Task: estimate the r2SCAN result for Al1 As1 Se3 Zn3 in C222₁, no. 20.
Answer: binding energy of a hydrogen-like donor 19.8 meV, orbital radius of a hydrogen-like donor 36.9 Å and static permittivity that screens a point charge 9.8

Q: What does r2SCAN give for the Co1 S1 Se1(100) surface in P2₁3, no. 198?
A: The surface energy is 0.48 J/m².

Task: estimate the r2SCAN result for Co3 Sc1 Si2 in Imma, no. 74 (spin polarization neglected).
Answer: volume 12.6 Å³ per atom

Q: What does phonons alone in r2SCAN, at 300 K give for LaNi2Ir3 in P6/mmm?
A: The mean free path of electrons at 300 K in r2SCAN is 4.3 nm.